Simulation summary

1. methyl-terminated amorphous SiO2 with residual OH (2.8 Si-CH3 and 1.4 OH per nm²), a model of SiOCH, reaction O-H* + Ru(EtCp)(dmpd) → O-Ru(EtCp)* + Hdmpd (Ru(EtCp)(dmpd) = (2,4-dimethylpentadienyl)(ethylcyclopentadienyl)ruthenium) at a full inhibitor layer of (dimethylamino)trimethylsilane (bound by SiMe3(NMe2) + H* → SiC3H9* + C2H7N; 0.7 per nm²), simulation cell cross-section 1.45 nm²: optB88-vdW//r2SCAN+rVV10 (remark: not checked against measurements; one patch of a glass that a learned potential made; the slab may have a lower form; the top may be a constrained point on the way into the layer) transition-state energy relative to the separated reactants 0.74 eV, change in transition-state energy due to the inhibitor (inhibited − uninhibited, most favorable site on each) 0.62 eV